First-principles data

Formula, Symmetry, Functional, Remark, Formation energy referenced to the Cmcm phases of WO₂F₂ and MoO₂F₂ [meV/atom]
MoWO₄F₄, C2/m, SG4, doubtful: it includes the strain energy of another functional's geometry, 6.302
MoW₃O₈F₈, Imm2, PET-OMAD-S (machine-learned potential), doubtful: it includes the strain energy of another functional's geometry, 3.036